First-principles data

| compound | symmetry | theory | remark | result |
|---|---|---|---|---|
| ordered In0.25Ga0.75P | #115 | DFT (LDA) | doubtful | electron effective mass 0.09 electron masses |
| Sr2Ni3Ag4 | #69 | hybrid DFT (HSE06) | - | formation energy 0.0 eV per atom |